DFT results

With DFT (r2SCAN), we obtain for Ga$_4$Gd$_2$InPt$_3$ [Cmc2$_1$, no. 36] a stiffness coefficient c$_{44}$ of 35.2 GPa, a stiffness coefficient c$_{55}$ of 41.9 GPa and a stiffness coefficient c$_{66}$ of 49.1 GPa.
With DFT (r2SCAN), we obtain for Pr4SmN5 [I4] (remark: 4f levels left out) a distance to the convex hull of 5 meV atom⁻¹ and a theoretical density of 7.46 g/cm3.
With r2SCAN+rVV10, we obtain for S$_2$Si [P2$_1$/c, no. 14] an average Bader volume of Si of 5.7 Å3 and an average Bader volume of S of 32.3 Å3.
Calculations on AcF$_8$LaLi$_2$ [I$\bar{4}$, no. 82] with DFT (r2SCAN) yield a ΔE to next CB of 0.02 eV, an effective hole mass of 8.3 m0, a density of states effective mass of holes of 18 m0, an effective density of states in the valence band at 300 K of 2e+21 per cm³ and a splitting of the top two valence bands of 0.00 eV.